{"compound": "beta-MgMoO4", "space_group": "C2/m", "system": "Sb substituting for Mo (site 2 of 2), 1 in 4", "method": "LDA+U", "total spin moment ms of the cell [μ_B]": 1, "largest local spin magnetic moment μ_spin [μ_B]": 0.299}
{"compound": "monoclinic WTi8CrC10", "space_group": "C2/m", "system": "V_Ti[0] (site 2 of 4), pure-element reservoirs, 40-atom supercell", "method": "HSE06", "remark": "doubtful: it includes the strain energy of another functional's geometry", "ΔEf [eV]": 10.11}
{"compound": "Mg4Pd5Au4", "space_group": "C2/m", "system": "Hg substituting for Au (site 1 of 2), 25% Hg", "method": "TM", "density of electronic states g(E) within roughly 0.4 eV on either side of the Fermi level [states/eV per atom]": 0.341}
{"compound": "TiRhCuSn", "space_group": "F-43m", "method": "PET-OMat-S (machine-learned potential)", "remark": "doubtful: the cell is unstable against strain in DFT", "Hill-averaged shear modulus GH [GPa]": 26.62, "Young's modulus (Voigt–Reuss–Hill average) [GPa]": 75.38, "elastic constant C11 [GPa]": 157.7, "elastic constant C12 [GPa]": 145.6, "elastic constant C44 [GPa]": 62.81, "Poisson's ratio (Hill)": 0.416}